clean Rh(111), Si atom (in C4H13NSi2; bonded to N and 3 C) of reacted SiMe3(NHSiMe3) (split into C4H13NSi2 (on Rh) and 2 × CH3 (on Rh)), surface coverage 1.01 nm⁻² / r2SCAN ΔSCF on r2SCAN+rVV10 geometries (remark: its lab check passed, but had no case like this; other products may be lower; the hole is probably overscreened in this small cell) / Si 2p3/2 BE (vs. E$_{F}$, one-point calibration to experiment): 100.94 eV
uncovered, distorted (100) face of TaN in its cubic phase, Si atom (bonded to N of the surface) of reacted SiH4 (split into SiH2 (on N and Ta) and 2 × H (on Ta)), surface coverage 0.65 nm⁻² / PBEsol ΔSCF on r2SCAN+rVV10 geometries (remark: its lab check passed, but had no case like this; the thin slab distorts; the surface is metastable, as it has a lower form; the slab is probably too thin, so it may be 0.4 eV off; other products may be lower) / Si 2p3/2 BE (vs. E$_{F}$, one-point calibration to experiment): 100.84 eV
β-Si3N4(0001) with 6.0 NH2 and 6.0 NH per nm², surface Si atom (bonded to 3 N, and to F of the adsorbate; 1.5 Å below the adsorbate-free surface's top heavy atom) beside reacted F2 (split into FH2N (with NH2 from the slab, with no bond to the surface) and F (on Si)), coverage 0.67 per nm² / HSE06 ΔSCF on r2SCAN+rVV10 geometries (remark: its lab check passed, but had no case like this; other products may be lower) / Si 2p3/2 XPS peak position on a binding-energy scale zeroed at the adsorbate-free surface's vacuum level and calibrated with one measured line: 105.43 eV / Si 2p3/2 chemical shift referenced to the substrate's own Si 2p3/2 line: 0.75 eV
clean C54 TiSi$_{2}$(001) surface, surface Si atom (bonded to 3 Si and 4 Ti, and to Al of the adsorbate; 0.6 Å below the adsorbate-free surface's top heavy atom) beside intact adsorbed AlMe2(OiPr), surface coverage 0.64 nm⁻² / r2SCAN ΔSCF on r2SCAN+rVV10 geometries (remark: its lab check passed, but had no case like this; the thin slab distorts; the surface is metastable, as it has a lower form; a bond of the surface opens) / Si 2p3/2 BE (vs. E$_{F}$, one-point calibration to experiment): 98.94 eV / Si 2p3/2 chemical shift referenced to the substrate's own Si 2p3/2 line: -0.03 eV / Si 2p3/2 core-level shift excluding final-state screening, relative to the same line of the substrate: -0.15 eV / final-state (screening) contribution to the Si 2p3/2 binding energy shift from the substrate line: 0.12 eV